Simulation summary

According to r2SCAN+rVV10, the band of the rock of PH2 bonded to Si (one mode per cell) at the reacting site after the step PH3(g) → PH2* + H* (at the two atoms of one dimer (bare Si and bare C)) on clean Si(001)-2×1 (2.4 nm² cell) (remark: the product may have lower forms) has a harmonic frequency of 688 1/cm.